First-principles data

With r2SCAN meta-GGA, we obtain for LaRhO3 (Pnma) a maximum phonon frequency of 609 cm⁻¹, a highest Γ-point LO phonon wavenumber of 609 cm⁻¹, an arithmetic mean of the phonon frequencies of 317 cm⁻¹, a Debye temperature from the mean lattice vibrational frequency of 608 K, a maximum phonon gap of 22 cm⁻¹ and a vibrational energy at 0 K of 59.0 meV atom⁻¹. Calculations on TaHfInO6 (P-31c) with r2SCAN meta-GGA yield a maximum phonon frequency of 752 cm⁻¹, an arithmetic mean of the phonon frequencies of 359 cm⁻¹, a Debye temperature from the mean lattice vibrational frequency of 689 K, a maximum phonon gap of 43 cm⁻¹, a vibrational energy at 0 K of 66.8 meV atom⁻¹ and a c_v at 298 K of 0.299 kJ/(kg K).